RbNa3Mg4F12 [Cmcm]; r²SCAN, of the electrons alone, at long wavelengths; refractive index: 1.401; birefringence: 0.000
AsIO2F4 [C2]; r²SCAN+D4; density: 4.46 g/cm³; energy above competing phases: -1 meV/atom
Y2WOs3Al8 [Cmcm]; a learned potential, on a structure that the potential relaxed and DFT didn't; volume by a learned potential, on a structure that it relaxed and DFT didn't: 16.80 Å³ per atom; formation energy by a learned potential, on a structure that it relaxed and DFT didn't: -0.480 eV per atom; energy above rivals by a learned potential, on a structure that it relaxed and DFT didn't: 85 meV per atom
Li5AgSi2 [P-4m2]; anisotropic Eliashberg theory in r²SCAN; superconducting temperature by anisotropic Eliashberg theory in r2SCAN: 0.5 K
LiScNi2Sb2 [P-4m2]; r²SCAN+rVV10; energy above competing phases: 92 meV/atom; states at Fermi level: 0.48 per eV per atom
Cd3SbI3 [Pm]; r²SCAN+rVV10; net magnetic moment: 0.00 μB per atom
rock-salt nickel hydride; DFT (PBEsol); resistivity at 300 K: 4.2 μΩ cm
antimony sulfochloride [Pm]; r²SCAN+D4 with independent particles and HSE06's gap; spread of the onset of absorption between polarisations: 0.62 eV
K2TaNbO6 [Cm]; r²SCAN+rVV10; density: 5.84 g/cm³; energy above competing phases: 1 meV/atom; cohesive energy: 6.31 eV/atom
LiRhSeS [P3m1]; r²SCANh; formation energy: -0.98 eV per atom
CsSnBr3 [Cmcm]; r²SCAN+rVV10; formation energy: -1.34 eV per atom
Cu6P2S [I4/mmm]; DFT (r2SCAN); net magnetic moment: 0.00 μB per atom